DFT results

Within RPBE, a near-interface Si dangling-bond defect backed by one N and two C at nitrided SiO2 on 4H-SiC(11-20) (0.6 Å into the 4H-SiC from interface 2, total charge 0, reaction: Si-H + H2O → Si-OH + H2) (remark: one path at one site in one model; an end point may not be fully relaxed; not checked against measurements) is found to have a ΔE_IS relative to a lone neutral passivated DB and H2O gas of 2.02 eV, a transition-state energy E_TS referenced to the isolated neutral passivated dangling bond and H2O(g) of 2.40 eV and a product-state energy referenced to the isolated neutral passivated defect and gaseous H2O of -0.06 eV.